First-principles data

We ran PBEsol on the Ti-Co-Ni-Al compound Ti2Co5NiAl4 (I4/mmm, No. 139) and found that its lowest optical phonon at the zone centre (negative if imaginary) is 139.2 cm⁻¹.
We ran SevenNet-0 (machine-learned potential) on MgZr4Co5 (P4/mmm) (remark: without LO-TO splitting) and found that its top optical phonon is 291 cm⁻¹.
We ran PBEsol on the Pd-Au-Ag compound PdAuAg2 (P-3m1, No. 164) and found that its volume is 19.4 Å³ per atom.
We ran r2SCAN on the Mg-Fe-Cu compound Mg2FeCu3 (R-3m, No. 166) (remark: not the ground state) and found that its density of states within about 0.2 eV of the Fermi level is 0.420 states/eV per atom, its spin polarisation near the Fermi level is -14.97 % and its largest spin moment on one atom is 2.775 μB.
We ran HSE06 on AgSi2Sb2As (Cc, No. 9) and found that its calculated band gap is 0.00 eV.
When Na2SrMnP2O8 (P-3m1) (on the lattice of Na2BaMnP2O8) is calculated with PBEsol (remark: doubtful), the hole mass (harmonic mean over directions) is 3.385 m_e.
We ran PBEsol on TiMnO4 (titanium manganese oxide) (P2_1/c, No. 14) (-1% biaxial strain parallel to (001)) (remark: doubtful) and found that its hole mass (harmonic mean over directions) is 1.807 m_e.
When Nb4Ga3 (P6/mmm) (-0.5% uniaxial strain along [1-100]) is calculated with r2SCAN, the mean transverse strain is 0.148 %.